Formula & System & Method & Remark & Result \\
\hline
baddeleyite-type hafnium(IV) oxide & Ti_{Hf} center, lowest-energy configuration for each charge state & DD-r2SCAN & the supercell may bias an open shell's anisotropy; not checked against measurements & lowest principal value of the elastic dipole (positive if it expands the crystal) (charge +1, Fermi level at the valence band top) -11.8 eV; middle principal value of the elastic dipole (positive if it expands the crystal) (charge +1, Fermi level at the valence band top) -6.1 eV; highest principal value of the elastic dipole (positive if it expands the crystal) (charge +1, Fermi level at the valence band top) -4.3 eV \\
4H-carborundum & Hg_{Si} center, lowest-energy configuration for each charge state & r²SCAN & not checked against measurements & lowest principal value of the elastic dipole (positive if it expands the crystal) (charge -1, Fermi level at the valence band top) 9.9 eV; middle principal value of the elastic dipole (positive if it expands the crystal) (charge -1, Fermi level at the valence band top) 17.0 eV; highest principal value of the elastic dipole (positive if it expands the crystal) (charge -1, Fermi level at the valence band top) 22.1 eV \\